{"formula": "single Ir adatom at a densely packed step edge of Cu(100)", "xc": "transition-state theory on RPBE with r²SCAN+rVV10's prefactor", "remark": "the same calculation in r2SCAN+rVV10 missed its lab check on barriers; the adatom is metastable, as it's lower once it enters or rearranges the surface", "k_edge per path for hopping along the step foot (T = 25 °C) [s⁻¹]": 2000, "k_edge per path for hopping along the step foot (T = 100 °C) [s⁻¹]": 140000, "k_edge per path for hopping along the step foot (T = 250 °C) [s⁻¹]": 1.7e+07, "k_edge per path for hopping along the step foot (T = 400 °C) [s⁻¹]": 2.5e+08}